DFT results

formula & symmetry & system & theory & remark & result \\
\hline
In3AlAs4 & P-43m & Te on As's site, an ordered alloy, with the pure elements as reservoirs & hybrid DFT (HSE06) & not checked against measurements & formation energy with Fermi level in mid gap -0.18 eV; most stable charge with Fermi level in mid gap 1 e; formation energy with Fermi level at valence band top (charge +1) -0.70 eV \\
clean β-Si$_{3}$N$_{4}$(0001) slab & - & C atom (in C6H17N2Si; bonded to 3 H and N; C-N 1.50 Å; one of 3 alike) of reacted SiMe2(NMe2)2 (split into C6H17N2Si (on N and Si) and H (on N)), areal coverage of 0.67 per square nanometer & r2SCAN ΔSCF on r2SCAN+rVV10 geometries & not checked against measurements; the surface is metastable, as it has a lower form; other products may be lower & core-level C 1s binding-energy shift (relative to C bonded to 3 H and N in gaseous SiMe2(NMe2)2) 0.61 eV; initial-state part of the C 1s shift (relative to C bonded to 3 H and N in gaseous SiMe2(NMe2)2) 1.84 eV; final-state (screening) part of the C 1s shift (relative to C bonded to 3 H and N in gaseous SiMe2(NMe2)2) -1.23 eV \\
2×1-reconstructed Si(001) surface with its top layer of Ge, otherwise clean & - & reaction Ga(C2H5)2* → GaC2H5* + H* + C2H4(g) (β-hydride elimination; the group's β H atom goes to a surface Ge atom that is three or more bonds from its site) at the two atoms of one dimer (Ge-Ga(C2H5)2 and Ge-H), cell area 2.36 nm² & transition-state theory on r2SCAN+rVV10 & not checked against measurements; the surface rearranged as it relaxed & log10 of the rate constant of crossing the barrier in s⁻¹ (400 °C) 7.5; log10 of the rate constant of crossing the barrier in s⁻¹ (600 °C) 8.6; log10 of the rate constant of crossing the barrier in s⁻¹ (800 °C) 9.4; log10 of the rate constant of crossing the barrier in s⁻¹ (1000 °C) 9.9 \\
GaN & - & As–Li defect pair (As$_{\mathrm{N}}$–Li$_{\mathrm{i}}$), defect charge of +1 & DFT (r2SCAN) & - & Bader charge of N (one atom 3.2 Å from the defect's centre) -1.66 e; Bader charge of Ga (one atom 3.3 Å from the defect's centre) 1.44 e; Bader charge of Ga (mean over 2 atoms 3.5 Å from the defect's centre) 1.59 e; Bader charge of N (one atom 4.5 Å from the defect's centre) -1.60 e \\
reaction Co(iPr-amd)2(g) + CH3OH(g) → Co(s) + 2 HiPr-amd(g) + HCHO(g) & - & HiPr-amd: N,N'-diisopropylacetamidine, iPr-amd: N,N'-diisopropylacetamidinate & optB88-vdW//rev-vdW-DF2 & this method missed its lab check, putting depositions too far uphill & electronic reaction energy -0.51 eV; reaction free energy with each gas at 1 bar (200 °C) -1.51 eV; reaction free energy with each gas at 1 bar (300 °C) -1.70 eV; reaction free energy with each gas at 1 bar (400 °C) -1.89 eV \\
the aqueous oxidation of the Si-H bond of Si(SiH3)(SnH3)(OH)-H (a cluster model of SiGeSn) by H2O2 & - & 3 further explicit waters, etchant at 1 mol/L, one-step oxidation & LC-ωPBE-D3(BJ)/SMD//B3LYP-D4 & this method missed its lab check; the change with temperature is unreliable; a lower path may exist & log10 of the Eyring rate per bond in s⁻¹ (80 °C, 1 mol/L of etchant) -11.6 \\
clean Ir(111) & - & band of the antisymmetric N-C stretch of CH3 bonded to N (mixed with the rock of CH3 bonded to N; the lower in wavenumber of 2 such; 3 modes per cell) at the reacting site after the step Hf(NMe2)4 → Hf(NMe2)3* + NMe2*, 1.0 nm² surface cell & rev-vdW-DF2 & such values missed their lab check in r2SCAN+rVV10; the product may have lower forms & harmonic wavenumber (intensity-weighted mean) 1000 cm-1 \\
clean Ta(110) & - & B atom (in B2H4; bonded to 2 H and B, and to 3 Ta of the surface; one of 2 alike) of reacted B2H6 (split into 2 × BH2 (on Ta) and 2 × H (on Ta)), areal coverage of 0.81 per square nanometer & r2SCAN+rVV10 & other products may be lower & shortest bond length B-H 1.20 Å; longest bond length B-H 1.33 Å; bond length B-B 1.88 Å; shortest bond length B-Ta (to the surface) 2.28 Å; longest bond length B-Ta (to the surface) 2.47 Å; height above the adsorbate-free surface's top heavy atom 1.6 Å \\
4H-SiC & - & vanadium dopant on a Si site complexed with interstitial C, 4H polytype, charge +1, spin 1, on the quasi-cubic site of Si, about C3v symmetry, nucleus: V with 5 C at 1.75 to 2.24 Å and 3 Si at 2.58 Å, part of the defect and with the most spin & r2SCAN on HSE06 geometries & transition-metal guests' couplings missed their lab check; the ground state is unsure; the orbital term is left out, and may be large & axial ⁵¹V hyperfine coupling b (A∥ = a + 2b) 4.31 MHz \\
InAl$_{3}$P$_{4}$ & P$\bar{4}$3m, #215 & Na interstitial, ordered alloy & hybrid DFT (HSE06) & a lower state may be missing; this method missed its lab check & highest stable charge 1 e; lowest stable charge 0.00 e \\
Si & - & Ge–S defect pair (Ge$_{\mathrm{Si}}$–S$_{\mathrm{Si}}$), charge +1, spin 1/2, about C3v symmetry, nucleus: Si with 4 Si at 2.35 to 2.36 Å, 7.97 Å from the atom with the most spin, mean of 3 alike & PBEsol on HSE06 geometries & - & net spin on the atom (in its Voronoi cell) 0.008 electrons \\
Ni$_{2}$Al$_{3}$ & P$\bar{3}$m1, #164 & K dopant on a Ni site & RPBE on r2SCAN geometries & not checked against measurements & solution energy (against bulk K and bulk Ni) 6.43 eV \\
Ge(110), with one F on each top Ge atom & - & etch step (*Ge)(*GeF)GeF2 + HF(g) → (*Ge)GeF3 + *GeHF (HF breaking the Ge-Ge chain bond; once the site has reacted with 1 F2), 1.36 nm² cell & RPBE//r2SCAN+rVV10 & not checked against measurements & adsorption energy before reaction (negative if bound) -0.07 eV; reaction energy (from the separated reactants to the product) 0.41 eV \\
reaction SiH2SiH2* → 2 SiH2* on Ni-terminated δ-Ni2Si(100) (axes b < a < c) precovered with 2.9 PF3 per nm² & - & supercell area of 1.05 nm² & RPBE//rev-vdW-DF2 & the layer rearranges into a higher form than its reference, and a lower one may exist; an earlier saddle may be higher & activation barrier from the adsorbed reactant 1.09 eV; reverse activation barrier from the separately adsorbed products 0.88 eV; energy of the transition state less that on the clean surface, both relative to the gas 1.04 eV \\
gas-phase dissociative ionization e⁻ + Pt(MeCp)Me2(NH2) → Pt(MeCp)Me2⁺ + NH2 + 2 e⁻ & - & - & r2SCAN-D4//ωB97X-D3(BJ) & not checked against measurements & thermochemical threshold energy at 0 K 8.66 eV \\
NbOI$_{2}$-type TaOI$_{2}$ monolayer & - & relaxed from a polar start & DFT (LDA) & not checked against measurements; it has no polar well & valence band maximum relative to the vacuum above -5.169 eV; conduction band minimum relative to the vacuum above -4.320 eV \\
antipolar o-Hf$_{0.25}$Zr$_{0.75}$O$_{2}$ (Pbca) with 6.25% Sr cation substitution compensated by 3.12% vacancies on the O sublattice & - & unstressed, disorder represented by a single Zr$_{23}$Hf$_{7}$Sr$_{2}$O$_{62}$ quasirandom cell & DFT (PBEsol) & not checked against measurements & energy relative to the polar Pca21 phase -17.6 meV per formula unit \\
monoclinic ZrO$_{2}$ & P2$_{1}$/c, #14 & As dopant on an O site, O site surrounded by 4 Zr atoms averaging 2.21 Å away, m$_{tot}$(q = +3) = 0 μB, m$_{tot}$(q = +2) = 1 μB, q = +2 not in its ground-state configuration & DD-r2SCAN & it has rearranged away from the named sites; one charge is never the lowest (negative U) & mass-weighted displacement ΔQ between the charge states (+3/+2) 1.90 amu^½ Å; largest displacement of an atom between the charge states (+3/+2) 0.14 Å \\
amorphous ternary oxide containing gallium and zinc in a mole ratio of 2 to 1 & - & O atom (bonded to 2 Ga and 1 Zn; 3.82 Å from the defect) at interstitial H (charge +1; as a hydroxyl; nearest metals Ga at 2.4 Å, Zn at 2.5 Å, Zn at 2.6 Å, Ga at 2.7 Å and Ga at 3.0 Å) & DFT (r2SCAN) & not checked against measurements; a learned potential made the glass; includes a lasting rearrangement of the glass; without the cell's charged background, about 0.2 eV higher per unit of positive charge; with the core hole its sign may differ & initial-state O 1s binding-energy shift (relative to its element's mean in the defect-free film) -0.30 eV; initial-state O 1s binding-energy shift (relative to the same atom without the defect) -0.03 eV \\
CdTe & - & Re dopant on a Cd site, μ$_{tot}$(q = +2) = 1 μB, μ$_{tot}$(q = +1) = 0 μB & DFT (r2SCAN) & this method missed its lab check & transition level above valence band (+2/+1) 0.18 eV; transition level below conduction band (+2/+1) 1.00 eV \\
ZrN & Fm-3m & in tension along [211], other stresses relaxed & DFT (r2SCAN) & - & true tensile stress (at 15% tensile strain) 35.1 GPa; true tensile stress (at 16% tensile strain) 35.1 GPa; true tensile stress (at 17.5% tensile strain) 34.9 GPa; true tensile stress (at 20% tensile strain) 32.9 GPa \\
reaction Al(C2H5)3(g) + 1/2 [NiCl2]2(g) → Ni(s) + Al(C2H5)Cl2(g) + C2H4(g) + C2H6(g) & - & - & r2SCAN+rVV10//rev-vdW-DF2 & this method missed its lab check, putting depositions too far uphill & electronic reaction energy -2.64 eV; reaction free energy with each gas at 1 bar (200 °C) -3.47 eV; reaction free energy with each gas at 1 bar (300 °C) -3.63 eV; reaction free energy with each gas at 1 bar (400 °C) -3.79 eV \\
reaction Ni(CH2CHCH2)(Cp)* → Ni(cyclo[CCHCHCHCH])(CH2CHCH2)* + H* on Ni/Si-terminated NiSi(111) precovered with 4.3 I per nm² & - & supercell area of 1.16 nm² & optB88-vdW//rev-vdW-DF2 & the same calculation in rev-vdW-DF2 missed its lab check on clean surfaces' barriers; the barrier may be too high, as the path starts above the reactants' lowest state; the layer rearranges into a higher form than its reference, and a lower one may exist; any barrier to entering the layer is left out & energy of the transition state relative to the gas-phase reactant -0.05 eV \\
RhAl & Pm$\bar{3}$m, #221 & Br hopping between interstitial positions, p(Br$_{2}$) = 1 bar, dilute-solution approximation, compound formation neglected & PBEsol + harmonic transition-state theory on rescaled r2SCAN geometries and vibrations & not checked against measurements; the small cell strains the interstitial, raising its energy; the small cell strains the saddle, raising its energy & log10 of the permeability in atoms/(m s) (100 °C) -110.5; log10 of the permeability in atoms/(m s) (400 °C) -53.5; log10 of the permeability in atoms/(m s) (800 °C) -27.0 \\
TaN & P$\bar{6}$2m, #189 & Pt dopant on a N site & optB86b-vdW on r2SCAN geometries & not checked against measurements; may not be converged with the cell's size & solution energy (against bulk Pt and N2) 7.71 eV \\
amorphous form of AlF$_{3}$ & - & reaction Al* + 3 F* + 2 NH3(g) → Al vacancy + AlF3(NH3)2(g) at a top Al atom (originally bonded to 5 F), 1.39 nm² supercell & rev-vdW-DF2//r2SCAN+rVV10 & not checked against measurements; one site of one small amorphous model & overall reaction energy per atom removed 1.14 eV \\
reconstruction of clean monoclinic HfO$_{2}$(001) in which 2 Cl were then put in place of O at 2.8 per nm² & - & recoil ejection of HfCl from the surface, single trajectory, 12.06 eV kick to the whole HfCl group along the outward normal (3 Hf-O and 1 Hf-Cl surface bonds, Hf 2.27 Å below the topmost atom), 1.06 nm² cell at 0 K, fragment taken as the kicked atoms with the ligands they carried, less any lost on the way & r2SCAN molecular dynamics & may be off, as the trajectory didn't conserve energy well & magnetic moment within the departing fragment's atomic spheres (at 16.26 fs) 0.00 μB; magnetic moment within the departing fragment's atomic spheres (at 33.76 fs) 0.00 μB; magnetic moment within the departing fragment's atomic spheres (at 57.76 fs) 0.00 μB; magnetic moment within the departing fragment's atomic spheres (at 88.69 fs) 0.00 μB; magnetic moment within the departing fragment's atomic spheres (at 136.01 fs) 0.00 μB; magnetic moment within the departing fragment's atomic spheres (at 178.01 fs) 0.00 μB \\
single Mn adatom on bare CoSi2(111), ending in a Si-Co-Si trilayer & - & - & r2SCAN+rVV10 & this method missed its lab check on metal adatoms & adsorption energy from the free atom (negative if bound) -4.554 eV \\
antiferrodistortive SrTiO$_{3}$ & - & Co dopant on a Ti site, μ$_{tot}$(q = -1) = 4 μB, μ$_{tot}$(q = -2) = 3 μB & DD-r2SCAN & a real capture probably passes through an excited state; depends on the cell's size; may include a distortion of the host itself; from an extrapolated curve; such barriers missed their lab check, and real ones can be far lower & classical capture barrier from the configuration-coordinate curves (hole capture at charge -2) 0.41 eV \\
Cl-for-O substitution in amorphous In-Zn oxide with 1 In to every 5 Zn & - & charge +1, as a chloride ion, with Cl bonded to In at 2.58 Å, In at 2.64 Å, In at 2.73 Å & DFT (r2SCAN) & a learned potential made the glass & highest harmonic wavenumber of the defect's atoms, with the host held 220 cm-1; Bader charge of that Cl -0.66 e \\
polar orthorhombic (Pca21) Hf0.5Zr0.5O2 with La on 6.25% of the cation sites and Ta on 6.25% of the cation sites & - & (001) film at 0% biaxial strain, one quasi-random Hf14Zr14La2Ta2O64 cell, uniform polarization reversal with oxygen crossing the cation planes, through Pbcm & DFT (LDA) & not checked against measurements & switching barrier 139.0 meV per formula unit; energy of the reversed state relative to the start, with the dopants left in place -0.2 meV per formula unit; spontaneous polarization (half the charge switched along c) 68.3 μC/cm² \\
vitreous WO$_{3}$ & - & one H2 molecule, at the minimum-energy site of one simulation cell, centre 2.89 Å from the closest atom of the guest-free glass, closest contact H···O = 2.65 Å & rev-vdW-DF2 on r2SCAN+rVV10 geometries & not checked against measurements; a learned potential made the glass; its cells are open ones, with large voids & solution energy (from the free gas, negative if bound) -0.10 eV \\